{"compound": "tetragonal InGa6P7", "space_group": "#119", "system": "+2% biaxial strain in the (110) plane, other dimensions held", "method": "r2SCAN", "theoretical smallest direct gap [eV]": 1.606}